DFT results

Ni2Mo2W (space group I4mm) by RPA@PBEsol (remark: doubtful: it includes the strain energy of another functional's geometry) → formation enthalpy 0.0 eV per atom
AuPt2La6 (space group P-31m) by BLYP → formation enthalpy -0.8 eV per atom